Simulation summary

We ran DFT-r2SCAN on an O atom (bonded to 1 In, 1 Ga and 1 Zn; to 1 In and 2 Ga without the defect; 3.16 Å from the defect) at interstitial H (charge -1; as a hydroxyl; nearest metals In at 2.4 Å, Ga at 2.5 Å, Ga at 2.7 Å, In at 2.8 Å and In at 2.8 Å) in a-In–Ga–Zn–O with cation ratio In:Ga:Zn = 1:4:1 (remark: not checked against measurements; a learned potential made the glass; metals trap two of the electrons, and in HSE06 such forms are almost never as stable as charge +1; includes a lasting rearrangement of the glass; without the cell's charged background, about 0.2 eV higher per unit of positive charge; with the core hole its sign may differ) and found that its initial-state contribution to the O 1s binding energy shift from the average over O atoms in the defect-free film is -0.04 eV and its initial-state O 1s core-level binding energy shift relative to the same atom in the defect-free structure is -0.24 eV.
We ran DFT-r2SCAN on an O atom (bonded to 2 In and 2 Zn; 2.94 Å from the defect) at an O vacancy holding one H (charge +1; as H on metal; the missing O was bonded to 2 In and 2 Zn; nearest metals In at 1.8 Å, In at 2.1 Å, Zn at 2.4 Å, Zn at 2.7 Å and Zn at 2.9 Å) in a-In–Ga–Zn–O with cation ratio In:Ga:Zn = 5:1:6 (remark: not checked against measurements; a learned potential made the glass; includes a lasting rearrangement of the glass; without the cell's charged background, about 0.2 eV higher per unit of positive charge; with the core hole its sign may differ) and found that its initial-state contribution to the O 1s binding energy shift from the average over O atoms in the defect-free film is 0.03 eV and its initial-state O 1s core-level binding energy shift relative to the same atom in the defect-free structure is -0.05 eV.
When an O atom (bonded to 3 In and 1 Ga; 3.70 Å from the defect) at interstitial H (charge -1; as H on metal; nearest metals Ga at 1.7 Å, In at 1.9 Å, Ga at 3.1 Å, Ga at 3.2 Å and In at 3.2 Å) in amorphous ternary oxide containing indium and gallium in a mole ratio of 1 to 2 is calculated with DFT-r2SCAN (remark: not checked against measurements; a learned potential made the glass; usually not the lowest form at this charge; includes a lasting rearrangement of the glass; without the cell's charged background, about 0.2 eV higher per unit of positive charge; with the core hole its sign may differ), the initial-state contribution to the O 1s binding energy shift from the average over O atoms in the defect-free film is 0.15 eV and the initial-state O 1s core-level binding energy shift relative to the same atom in the defect-free structure is 0.04 eV.
When an O atom (bonded to 2 Ga and 1 Zn; 2.77 Å from the defect) at an O vacancy holding two H (charge 0; as two H on metals; the missing O was bonded to 4 In; nearest metals In at 2.1 Å, In at 2.2 Å, In at 2.4 Å, In at 2.6 Å and In at 3.8 Å) in amorphous In-Ga-Zn oxide (In:Ga:Zn = 3:1:1) is calculated with DFT-r2SCAN (remark: not checked against measurements; a learned potential made the glass; the structure isn't a minimum in HSE06; with the core hole its sign may differ), the initial-state contribution to the O 1s binding energy shift from the average over O atoms in the defect-free film is 0.16 eV and the initial-state O 1s core-level binding energy shift relative to the same atom in the defect-free structure is 0.04 eV.
When an O atom (bonded to 2 Ga and 1 Zn; 2.63 Å from the defect) at interstitial H (charge -1; as H on metal; nearest metals Zn at 1.8 Å, In at 2.0 Å, Zn at 2.6 Å, Ga at 2.8 Å and Ga at 2.9 Å) in a-In–Ga–Zn–O with cation ratio In:Ga:Zn = 1:3:2 is calculated with DFT-r2SCAN (remark: not checked against measurements; a learned potential made the glass; usually not the lowest form at this charge; without the cell's charged background, about 0.2 eV higher per unit of positive charge; with the core hole its sign may differ), the initial-state contribution to the O 1s binding energy shift from the average over O atoms in the defect-free film is 0.22 eV and the initial-state O 1s core-level binding energy shift relative to the same atom in the defect-free structure is -0.21 eV.
When an O atom (bonded to 1 Ga and 3 Zn; 3.67 Å from the defect) at interstitial H (charge -1; as a hydroxyl; nearest metals Zn at 2.3 Å, Zn at 2.5 Å, Zn at 2.5 Å, Zn at 2.6 Å and Zn at 2.9 Å) in a-In–Ga–Zn–O with cation ratio In:Ga:Zn = 1:1:4 is calculated with DFT-r2SCAN (remark: not checked against measurements; a learned potential made the glass; metals trap two of the electrons, and in HSE06 such forms are almost never as stable as charge +1; includes a lasting rearrangement of the glass; without the cell's charged background, about 0.2 eV higher per unit of positive charge; with the core hole its sign may differ), the initial-state contribution to the O 1s binding energy shift from the average over O atoms in the defect-free film is 0.60 eV and the initial-state O 1s core-level binding energy shift relative to the same atom in the defect-free structure is 0.11 eV.
We ran DFT-r2SCAN on an O atom (bonded to 2 Ga; 2.65 Å from the defect) at interstitial H (charge -1; as H on metal; nearest metals Ga at 1.6 Å, In at 2.0 Å, Zn at 3.0 Å, Ga at 3.1 Å and In at 3.5 Å) in a-In–Ga–Zn–O with cation ratio In:Ga:Zn = 2:3:1 (remark: not checked against measurements; a learned potential made the glass; usually not the lowest form at this charge; includes a lasting rearrangement of the glass; without the cell's charged background, about 0.2 eV higher per unit of positive charge; with the core hole its sign may differ) and found that its initial-state contribution to the O 1s binding energy shift from the average over O atoms in the defect-free film is -0.68 eV and its initial-state O 1s core-level binding energy shift relative to the same atom in the defect-free structure is -0.05 eV.
When an O atom (bonded to 2 In and 1 Zn; 3.17 Å from the defect) at an O vacancy holding one H (charge +1; as H on metal; the missing O was bonded to 1 Ga and 2 Zn; nearest metals Ga at 1.9 Å, Zn at 1.9 Å, Zn at 2.5 Å, Ga at 3.3 Å and Zn at 3.4 Å) in a-In–Ga–Zn–O with cation ratio In:Ga:Zn = 1:1:2 is calculated with DFT-r2SCAN (remark: not checked against measurements; a learned potential made the glass; without the cell's charged background, about 0.2 eV higher per unit of positive charge; with the core hole its sign may differ), the initial-state contribution to the O 1s binding energy shift from the average over O atoms in the defect-free film is -0.72 eV and the initial-state O 1s core-level binding energy shift relative to the same atom in the defect-free structure is 0.05 eV.
We ran DFT-r2SCAN on an O atom (bonded to 3 Zn; to 1 In and 2 Zn without the defect; 2.44 Å from the defect) at an O vacancy (charge +2; the missing O was bonded to 1 In, 1 Ga and 2 Zn; nearest metals Ga at 2.2 Å, Zn at 2.2 Å, Zn at 2.3 Å, In at 2.5 Å and Zn at 2.9 Å) in a-In–Ga–Zn–O with cation ratio In:Ga:Zn = 1:3:6 (remark: not checked against measurements; a learned potential made the glass; without the cell's charged background, about 0.2 eV higher per unit of positive charge; with the core hole its sign may differ) and found that its initial-state contribution to the O 1s binding energy shift from the average over O atoms in the defect-free film is -0.11 eV and its initial-state O 1s core-level binding energy shift relative to the same atom in the defect-free structure is 0.05 eV.
When an O atom (bonded to 2 Ga and 1 Zn; 3.04 Å from the defect) at interstitial H (charge -1; as a hydroxyl; nearest metals Zn at 2.3 Å, Ga at 2.3 Å, Ga at 2.4 Å, Ga at 2.7 Å and Ga at 3.0 Å) in amorphous ternary oxide containing gallium and zinc in a mole ratio of 5 to 1 is calculated with DFT-r2SCAN (remark: not checked against measurements; a learned potential made the glass; metals trap two of the electrons; includes a lasting rearrangement of the glass; without the cell's charged background, about 0.2 eV higher per unit of positive charge; with the core hole its sign may differ), the initial-state contribution to the O 1s binding energy shift from the average over O atoms in the defect-free film is -0.13 eV and the initial-state O 1s core-level binding energy shift relative to the same atom in the defect-free structure is -0.10 eV.
When an O atom (bonded to 2 In and 1 Zn; 3.30 Å from the defect) at an O vacancy holding one H (charge -1; as H on metal; the missing O was bonded to 3 In and 1 Zn; nearest metals In at 2.1 Å, In at 2.1 Å, Zn at 2.2 Å, In at 2.6 Å and Zn at 3.7 Å) in a-In–Ga–Zn–O with cation ratio In:Ga:Zn = 10:1:1 is calculated with DFT-r2SCAN (remark: not checked against measurements; a learned potential made the glass; it may ionize in a larger cell; metals trap two of the electrons, and in HSE06 such forms are almost never as stable as charge +1; without the cell's charged background, about 0.2 eV higher per unit of positive charge; with the core hole its sign may differ), the initial-state contribution to the O 1s binding energy shift from the average over O atoms in the defect-free film is -0.72 eV and the initial-state O 1s core-level binding energy shift relative to the same atom in the defect-free structure is -0.23 eV.
We ran DFT-r2SCAN on an O atom (bonded to 1 Ga and 3 Zn; 3.20 Å from the defect) at interstitial H (charge -1; as H on metal; nearest metals Zn at 1.6 Å, Zn at 1.7 Å, Ga at 2.7 Å, Zn at 3.0 Å and Ga at 3.5 Å) in amorphous ternary oxide containing gallium and zinc in a mole ratio of 1 to 2 (remark: not checked against measurements; a learned potential made the glass; usually not the lowest form at this charge; includes a lasting rearrangement of the glass; without the cell's charged background, about 0.2 eV higher per unit of positive charge; with the core hole its sign may differ) and found that its initial-state contribution to the O 1s binding energy shift from the average over O atoms in the defect-free film is 0.44 eV and its initial-state O 1s core-level binding energy shift relative to the same atom in the defect-free structure is 0.01 eV.
We ran DFT-r2SCAN on an O atom (bonded to 1 In, 1 Ga and 2 Zn; 2.88 Å from the defect) at an O vacancy (charge 0; the missing O was bonded to 1 In, 1 Ga and 1 Zn; nearest metals Ga at 1.7 Å, Zn at 1.7 Å, In at 2.2 Å, In at 3.0 Å and Zn at 3.3 Å) in a-In–Ga–Zn–O with cation ratio In:Ga:Zn = 2:1:3 (remark: not checked against measurements; a learned potential made the glass; with the core hole its sign may differ) and found that its initial-state contribution to the O 1s binding energy shift from the average over O atoms in the defect-free film is 0.55 eV and its initial-state O 1s core-level binding energy shift relative to the same atom in the defect-free structure is 0.22 eV.
We ran DFT-r2SCAN on an O atom (bonded to 1 In and 2 Ga; 3.70 Å from the defect) at interstitial H (charge +1; as a hydroxyl; nearest metals Ga at 2.5 Å, In at 2.6 Å, In at 2.9 Å, Ga at 3.1 Å and Ga at 3.2 Å) in amorphous ternary oxide containing indium and gallium in a mole ratio of 1 to 1 (remark: not checked against measurements; a learned potential made the glass; without the cell's charged background, about 0.2 eV higher per unit of positive charge; with the core hole its sign may differ) and found that its initial-state contribution to the O 1s binding energy shift from the average over O atoms in the defect-free film is -0.41 eV and its initial-state O 1s core-level binding energy shift relative to the same atom in the defect-free structure is 0.02 eV.
We ran DFT-r2SCAN on an O atom (bonded to 3 In and 1 Zn; 3.85 Å from the defect) at interstitial H (charge -1; as a hydroxyl; nearest metals Zn at 2.5 Å, In at 2.5 Å, Zn at 2.6 Å, In at 2.7 Å and Zn at 2.7 Å) in amorphous ternary oxide containing indium and zinc in a mole ratio of 1 to 3 (remark: not checked against measurements; a learned potential made the glass; it may ionize in a larger cell; metals trap two of the electrons, and in HSE06 such forms are almost never as stable as charge +1; without the cell's charged background, about 0.2 eV higher per unit of positive charge; with the core hole its sign may differ) and found that its initial-state contribution to the O 1s binding energy shift from the average over O atoms in the defect-free film is 0.00 eV and its initial-state O 1s core-level binding energy shift relative to the same atom in the defect-free structure is -0.09 eV.
We ran DFT-r2SCAN on an O atom (bonded to 3 In and 1 Ga; 3.72 Å from the defect) at interstitial H (charge +1; as a hydroxyl; nearest metals In at 2.5 Å, In at 2.7 Å, Ga at 2.7 Å, In at 2.7 Å and In at 2.9 Å) in amorphous In-Ga oxide (In:Ga = 2:1) (remark: not checked against measurements; a learned potential made the glass; without the cell's charged background, about 0.2 eV higher per unit of positive charge; with the core hole its sign may differ) and found that its initial-state contribution to the O 1s binding energy shift from the average over O atoms in the defect-free film is 0.42 eV and its initial-state O 1s core-level binding energy shift relative to the same atom in the defect-free structure is 0.10 eV.
When an O atom (bonded to 2 In and 1 Zn; 3.02 Å from the defect) at an O vacancy holding one H (charge -1; as H on metal; the missing O was bonded to 1 In and 2 Ga; nearest metals Ga at 1.9 Å, In at 2.0 Å, Ga at 2.5 Å, Zn at 2.7 Å and In at 3.1 Å) in a-In–Ga–Zn–O with cation ratio In:Ga:Zn = 1:2:1 is calculated with DFT-r2SCAN (remark: not checked against measurements; a learned potential made the glass; metals trap two of the electrons, and in HSE06 such forms are almost never as stable as charge +1; includes a lasting rearrangement of the glass; without the cell's charged background, about 0.2 eV higher per unit of positive charge; with the core hole its sign may differ), the initial-state contribution to the O 1s binding energy shift from the average over O atoms in the defect-free film is -0.41 eV and the initial-state O 1s core-level binding energy shift relative to the same atom in the defect-free structure is 0.01 eV.
We ran DFT-r2SCAN on an O atom (bonded to 2 In and 1 Zn; 3.55 Å from the defect) at interstitial H (charge -1; as a hydroxyl; nearest metals Zn at 2.6 Å, Zn at 2.6 Å, In at 2.6 Å, In at 2.6 Å and Ga at 2.7 Å) in amorphous In-Ga-Zn oxide (In:Ga:Zn = 5:1:3) (remark: not checked against measurements; a learned potential made the glass; metals trap two of the electrons, and in HSE06 such forms are almost never as stable as charge +1; includes a lasting rearrangement of the glass; without the cell's charged background, about 0.2 eV higher per unit of positive charge; with the core hole its sign may differ) and found that its initial-state contribution to the O 1s binding energy shift from the average over O atoms in the defect-free film is 0.05 eV and its initial-state O 1s core-level binding energy shift relative to the same atom in the defect-free structure is -0.07 eV.
We ran DFT-r2SCAN on an O atom (bonded to 3 In and 1 Zn; 3.32 Å from the defect) at interstitial H (charge +1; as a hydroxyl; nearest metals In at 2.7 Å, Zn at 2.7 Å, In at 2.8 Å, In at 2.9 Å and In at 3.2 Å) in amorphous ternary oxide containing indium and zinc in a mole ratio of 5 to 1 (remark: not checked against measurements; a learned potential made the glass; includes a lasting rearrangement of the glass; without the cell's charged background, about 0.2 eV higher per unit of positive charge; with the core hole its sign may differ) and found that its initial-state contribution to the O 1s binding energy shift from the average over O atoms in the defect-free film is -0.10 eV and its initial-state O 1s core-level binding energy shift relative to the same atom in the defect-free structure is 0.03 eV.
When an O atom (bonded to 1 In and 2 Ga; 3.01 Å from the defect) at an O vacancy (charge 0; the missing O was bonded to 1 In and 2 Ga; nearest metals Ga at 1.5 Å, Ga at 1.7 Å, In at 2.2 Å, Ga at 3.5 Å and Ga at 3.6 Å) in amorphous In-Ga oxide (In:Ga = 1:5) is calculated with DFT-r2SCAN (remark: not checked against measurements; a learned potential made the glass; with the core hole its sign may differ), the initial-state contribution to the O 1s binding energy shift from the average over O atoms in the defect-free film is -0.41 eV and the initial-state O 1s core-level binding energy shift relative to the same atom in the defect-free structure is 0.04 eV.
When an O atom (bonded to 2 In and 1 Zn; 2.08 Å from the defect) at an O vacancy with one H 3.7 Å away (charge -1; as H on metal; the missing O was bonded to 1 In and 2 Zn; the metals nearest to the vacant site are In at 1.7 Å, Zn at 1.8 Å, Zn at 1.9 Å, Zn at 2.5 Å and Zn at 3.2 Å) in amorphous InGaZnO4 of low density (5.24 g/cm³) is calculated with DFT-r2SCAN (remark: not checked against measurements; a learned potential made the glass; metals trap two of the electrons, and in HSE06 such forms are almost never as stable as charge +1; without the cell's charged background, about 0.2 eV higher per unit of positive charge; with the core hole its sign may differ), the initial-state contribution to the O 1s binding energy shift from the average over O atoms in the defect-free film is -0.70 eV and the initial-state O 1s core-level binding energy shift relative to the same atom in the defect-free structure is 0.14 eV.
We ran DFT-r2SCAN on an O atom (bonded to 2 Ga and 1 Zn; 3.26 Å from the defect) at an O vacancy (charge 0; the missing O was bonded to 2 Ga and 1 Zn; nearest metals Ga at 1.4 Å, Zn at 1.9 Å, Ga at 2.0 Å, Ga at 3.3 Å and Ga at 3.4 Å) in amorphous ternary oxide containing gallium and zinc in a mole ratio of 1 to 1 (remark: not checked against measurements; a learned potential made the glass; with the core hole its sign may differ) and found that its initial-state contribution to the O 1s binding energy shift from the average over O atoms in the defect-free film is 0.19 eV and its initial-state O 1s core-level binding energy shift relative to the same atom in the defect-free structure is 0.06 eV.
When an O atom (bonded to 4 Zn; 3.11 Å from the defect) at interstitial H (charge -1; as a hydroxyl; nearest metals Zn at 2.5 Å, Zn at 2.5 Å, Zn at 2.6 Å, Zn at 2.7 Å and In at 2.9 Å) in amorphous In-Zn oxide (In:Zn = 1:5) is calculated with DFT-r2SCAN (remark: not checked against measurements; a learned potential made the glass; it may ionize in a larger cell; metals trap two of the electrons, and in HSE06 such forms are almost never as stable as charge +1; includes a lasting rearrangement of the glass; without the cell's charged background, about 0.2 eV higher per unit of positive charge; with the core hole its sign may differ), the initial-state contribution to the O 1s binding energy shift from the average over O atoms in the defect-free film is 0.18 eV and the initial-state O 1s core-level binding energy shift relative to the same atom in the defect-free structure is 0.08 eV.
We ran DFT-r2SCAN on an O atom (bonded to 4 In; 3.43 Å from the defect) at an O vacancy (charge 0; the missing O was bonded to 1 In, 1 Ga and 1 Zn; nearest metals In at 1.8 Å, Ga at 2.5 Å, Zn at 2.6 Å, Zn at 2.7 Å and In at 3.3 Å) in a-In–Ga–Zn–O with cation ratio In:Ga:Zn = 3:2:1 (remark: not checked against measurements; a learned potential made the glass; it may ionize in a larger cell; with the core hole its sign may differ) and found that its initial-state contribution to the O 1s binding energy shift from the average over O atoms in the defect-free film is -0.11 eV and its initial-state O 1s core-level binding energy shift relative to the same atom in the defect-free structure is -0.09 eV.
We ran DFT-r2SCAN on an O atom (bonded to 4 In; 3.57 Å from the defect) at an O vacancy holding one H (charge +1; as H on metal; the missing O was bonded to 4 In; nearest metals In at 1.9 Å, In at 2.3 Å, In at 2.6 Å, In at 2.8 Å and In at 3.3 Å) in amorphous ternary oxide containing indium and gallium in a mole ratio of 3 to 1 (remark: not checked against measurements; a learned potential made the glass; without the cell's charged background, about 0.2 eV higher per unit of positive charge; with the core hole its sign may differ) and found that its initial-state contribution to the O 1s binding energy shift from the average over O atoms in the defect-free film is 0.22 eV and its initial-state O 1s core-level binding energy shift relative to the same atom in the defect-free structure is 0.17 eV.
We ran DFT-r2SCAN on an O atom (bonded to 4 Ga; 3.46 Å from the defect) at interstitial H (charge -1; as H on metal; nearest metals Ga at 1.6 Å, Ga at 1.8 Å, Ga at 2.8 Å, Ga at 2.9 Å and Ga at 3.0 Å) in a-Ga2O3 (remark: not checked against measurements; a learned potential made the glass; usually not the lowest form at this charge; without the cell's charged background, about 0.2 eV higher per unit of positive charge; with the core hole its sign may differ) and found that its initial-state contribution to the O 1s binding energy shift from the average over O atoms in the defect-free film is -0.55 eV and its initial-state O 1s core-level binding energy shift relative to the same atom in the defect-free structure is 0.04 eV.
We ran DFT-r2SCAN on an O atom (bonded to 3 In and 1 Zn; 3.90 Å from the defect) at an O vacancy holding two H (charge 0; as two H on metals; the missing O was bonded to 4 In; nearest metals In at 1.9 Å, In at 2.1 Å, In at 2.4 Å, In at 2.6 Å and In at 3.4 Å) in amorphous ternary oxide containing indium and zinc in a mole ratio of 2 to 1 (remark: not checked against measurements; a learned potential made the glass; with the core hole its sign may differ) and found that its initial-state contribution to the O 1s binding energy shift from the average over O atoms in the defect-free film is -0.18 eV and its initial-state O 1s core-level binding energy shift relative to the same atom in the defect-free structure is -0.12 eV.
We ran DFT-r2SCAN on an O atom (bonded to 1 Ga and 3 Zn; 3.08 Å from the defect) at an O vacancy holding one H (charge +1; as H on metal; the missing O was bonded to 4 Zn; nearest metals Zn at 1.9 Å, Zn at 2.0 Å, Zn at 2.0 Å, Zn at 2.4 Å and Zn at 3.1 Å) in amorphous ternary oxide containing gallium and zinc in a mole ratio of 1 to 5 (remark: not checked against measurements; a learned potential made the glass; without the cell's charged background, about 0.2 eV higher per unit of positive charge; with the core hole its sign may differ) and found that its initial-state contribution to the O 1s binding energy shift from the average over O atoms in the defect-free film is 0.22 eV and its initial-state O 1s core-level binding energy shift relative to the same atom in the defect-free structure is -0.01 eV.
When an O atom (bonded to 2 Ga and 1 Zn; 3.18 Å from the defect) at interstitial H (charge -1; as H on metal; nearest metals Zn at 1.7 Å, Ga at 1.7 Å, Ga at 3.2 Å, Ga at 3.3 Å and Ga at 3.4 Å) in amorphous ternary oxide containing gallium and zinc in a mole ratio of 2 to 1 is calculated with DFT-r2SCAN (remark: not checked against measurements; a learned potential made the glass; usually not the lowest form at this charge; includes a lasting rearrangement of the glass; without the cell's charged background, about 0.2 eV higher per unit of positive charge; with the core hole its sign may differ), the initial-state contribution to the O 1s binding energy shift from the average over O atoms in the defect-free film is -0.19 eV and the initial-state O 1s core-level binding energy shift relative to the same atom in the defect-free structure is -0.08 eV.